[HSE06 hybrid DFT] carbon dioxide (CO2) (Cmce) (remark: doubtful: it includes the strain energy of another functional's geometry): relative energy vs. the R-3c polymorph = -1.59 meV atom⁻¹
[OFR2] trinickel carbide (Ni3C) (P6_322) (remark: doubtful: it includes the strain energy of another functional's geometry): relative energy vs. the R-3c polymorph = 1.09 meV atom⁻¹
[RPA@r2SCAN] bismuth nickel oxide (BiNiO3) (Pm-3m): relative energy vs. the R-3c polymorph = 93.61 meV atom⁻¹